Simulation summary

Experimentally, Bi2Rh (phase not stated) has a band gap of 0 eV (a metal, no gap). optB86b-vdW predicts that beta-Bi2Rh has a theoretical band gap of 0.00 eV. r²SCANh gives monoclinic PdZn7Cd16Mg8O32 [C2/m] a theoretical band gap with spin-orbit coupling of 0.88 eV, a density of 7.07 g/cm³ and an energy above competing phases of 97 meV/atom. r²SCANh gives monoclinic Ag47TlS24 [P2/m] a theoretical band gap of 2.03 eV. HSE predicts that monoclinic radium nitrate [P21/m] has a theoretical band gap of 5.21 eV. HSE predicts that rhombohedral Ca3SrN2F2 [R-3m] has a theoretical band gap of 2.74 eV. r²SCAN+rVV10 gives rhombohedral Sn2Th3Ca4As8 [R-3m] a formation energy of -1.31 eV per atom. r²SCAN predicts that orthorhombic ThYSi2 (021) [Cmcm] (remark: on (021)) has a barrier to splitting gaseous N2 in r2SCAN of 0.00 eV. r²SCAN gives rhombohedral Mo6AlMg2BiO24 [R3] a formation energy of -2.17 eV per atom. r²SCAN predicts that rhombohedral Zr2Sc4LuCsN8 [R-3m] has a volume of 13.2 Å³ per atom. r²SCAN gives orthorhombic NiCo2W2TaB3 (101) [Pnma] (nonmagnetic calculation) a surface energy of 3.80 J/m². RPBE predicts that tetragonal ThNiN2 [I4/mcm] (compare: mixture) has a volume in RPBE of 13.22 Å³ per atom and a formation energy in RPBE of -0.719 eV per atom. r²SCAN gives triclinic Ca7Ge9O24 [P1] a formation energy of -2.39 eV per atom. r²SCAN predicts that trigonal CuIr [P-3m1] has a density of 16.20 g/cm³, an energy above competing phases of 41 meV/atom, a cohesive energy of 5.45 eV/atom and a states at Fermi level of 0.58 per eV per atom. HSE gives orthorhombic IrYTe4 [Pnma] a theoretical least direct gap of 1.03 eV and a theoretical band gap with spin-orbit coupling of 0.45 eV. r²SCAN predicts that NaHf5S8 [P2/m] has a shear modulus of 34 GPa and a Young's modulus of 84 GPa. r²SCAN gives LaMo6Se4S4 [P1] a volume of 20.1 Å³ per atom. HSEsol gives Ca3HgO2(O2)2 [C2] a formation energy of -1.97 eV per atom. r²SCAN+D4 gives monoclinic Nb2S [C2/m] a bulk modulus of 142 GPa. Measurements on BiOF (zavaritskite, P4/nmm) find a density of 9.21 g/cm³ (calculated from X-ray cell). r²SCAN+D4 gives orthorhombic bismuth oxyfluoride [Pbcm] a density of 9.30 g/cm³. r²SCAN predicts that tetragonal ThCoN [P42/mmc] has a shear modulus of 61 GPa and a Young's modulus of 162 GPa. HSE predicts that monoclinic zinc metagermanate [C2/c] (carriers: electrons) has a least vertical distance from the electrons' band to the next, near its edge, in HSE06, up to 5 eV of 2.28 eV. HSE gives Ba2TiO4 [Fmm2] a theoretical band gap of 3.75 eV. r²SCAN predicts that orthorhombic Lu2Ca3Ge5 [Pnma] has a volume of 23.0 Å³ per atom. r²SCAN predicts that cubic ordered Cs0.5K0.5Si [P23] has a volume of 35.8 Å³ per atom.